extra O atom at an interstitial site near the amorphous Al₂O₃/amorphous SiO₂ interface, 2.0 Å into the amorphous Al2O3 from interface 1, bonded to 1 Al + 1 O at charge +1, bonded to 3 Al at charge -2
functional: HSE06
remark: one site in one model; a metastable level; includes a wider rearrangement of the stack; not converged with the cell's size; its depth differs with its charge; this method missed its lab check
(-1/-2) charge transition level above the VBM of amorphous SiO₂: 1.99 eV
depth of the (-1/-2) defect level below the conduction band edge of amorphous SiO₂: 5.48 eV

Ge vacancy defect near the (001) Ge/SiO₂ interface, 7.7 Å into the Ge from interface 1, at a site bonded to 4 Ge
functional: HSE06
remark: one site in one model; not converged with the cell's size; this method missed its lab check
(-2/-3) charge transition level above the VBM of amorphous SiO₂: 4.06 eV
depth of the (-2/-3) defect level below the conduction band edge of amorphous SiO₂: 3.41 eV

O vacancy near the interface of SiO₂ on the polar faces of Al₀.₂₅Ga₀.₇₅N, 1.8 Å into the amorphous SiO2 from interface 2, the N face, (000-1), of Al0.25Ga0.75N against SiO2, at a site bonded to 1 Ga + 1 Si
functional: HSE06
remark: one site in one model; a metastable level; the defect moves or rebonds away from this site; not converged with the cell's size; this method missed its lab check
(+1/0) charge transition level above the VBM of amorphous SiO₂: 2.22 eV
depth of the (+1/0) defect level below the conduction band edge of amorphous SiO₂: 5.26 eV